[HSE06 (relaxed in HSE06)] oxygen vacancy in low-density amorphous InGaZnO4 (5.24 g/cm³) (remark: a learned potential made the glass; not checked against measurements; the RPA puts such levels lower in energy): site-to-site standard deviation of the +2/0 thermodynamic transition level = 0.34 eV, standard deviation of the (+2/0) charge transition level over sites, after any downhill hop in each charge state = 0.20 eV, σ of ε(+2/0) over sites, both charges on the same site = 0.34 eV